Crystal; Space group; Functional; Result
kyawthuite (BiSbO4); C2/c; r²SCAN+rVV10; "density 8.45 g/cm³; energy above competing phases -79 meV/atom; cohesive energy 4.34 eV/atom"
Li5Bi; R-3m; DFT-r2SCAN; "density 3.47 g/cm³; energy above competing phases 67 meV/atom; cohesive energy 2.05 eV/atom; states at Fermi level 0.15 per eV per atom"